DFT results

## Mg3Al2Cd2 in Cm
optB86b-vdW results
remark: doubtful: it includes the strain energy of another functional's geometry
excess enthalpy over a mechanical mixture of C2/m Mg3Al4 and C2/m Mg3Cd4: 32.71 meV per atom